{"compound": "LiSb₃O₄Br₂", "space_group": "No. 38", "method": "rev-vdW-DF2", "calculated smallest direct gap [eV]": 2.519}
{"compound": "LaYO₃ (lanthanum yttrium oxide)", "space_group": "No. 74", "method": "LDA", "calculated smallest direct gap [eV]": 3.670}
{"compound": "Zn₅MgSe₂Te₄", "space_group": "No. 156", "system": "+2.25% uniaxial strain along [1-100], other dimensions held", "method": "M06-SX", "calculated smallest direct gap [eV]": 1.674}
{"compound": "lapieite (NiCuSbS₃)", "system": "+1% biaxial strain in the (001) plane, other dimensions held", "method": "HSE06", "calculated smallest direct gap [eV]": 1.473}
{"compound": "CsRbNaYCl6", "space_group": "F-43m", "method": "r2SCAN", "calculated smallest direct gap [eV]": 5.667}
{"compound": "SnGe4S5", "space_group": "C2/m", "system": "on the lattice of SnGe4Se5", "method": "HSE06", "calculated smallest direct gap [eV]": 0.395}
{"compound": "C18H16Cl2N4Pd", "space_group": "P-1", "system": "at 2 GPa", "method": "EV93", "calculated smallest direct gap [eV]": 2.645}
{"compound": "ordered GaP₀.₅Sb₀.₅", "space_group": "No. 26", "system": "on the lattice of Al2PSb", "method": "LDA", "remark": "doubtful: the gap is so narrow that the bands may be crossed or inverted", "calculated smallest direct gap [eV]": 0.035}
{"compound": "ordered Ba₀.₂₅Sr₀.₇₅ZrO₃", "space_group": "No. 111", "system": "-0.5% biaxial strain in the (001) plane", "method": "HSE06", "calculated smallest direct gap [eV]": 5.181}
{"compound": "CsGeS3", "space_group": "P-1", "method": "HSE06", "calculated smallest direct gap [eV]": 2.670}
{"compound": "NaO₂Br", "space_group": "No. 15", "system": "on the lattice of NaO2Cl", "method": "v2-sregTM", "calculated smallest direct gap [eV]": 1.690}
{"compound": "ordered PbS₀.₄Se₀.₂Te₀.₄", "space_group": "No. 107", "system": "at 1 GPa", "method": "HSE06", "calculated smallest direct gap [eV]": 0.832}
{"compound": "La2NiCdO6", "space_group": "R-3", "system": "on the lattice of La2NiZnO6", "method": "PBEsol", "calculated smallest direct gap [eV]": 1.390}
{"compound": "HfIn₂Cl₆", "space_group": "No. 164", "method": "DD-RSH-CAM", "calculated smallest direct gap [eV]": 4.874}
{"compound": "PbBa₃O₄", "space_group": "No. 65", "method": "TPSS", "calculated smallest direct gap [eV]": 2.405}
{"compound": "AlHgN₃O₆", "space_group": "No. 146", "method": "r2SCAN", "calculated smallest direct gap [eV]": 2.857}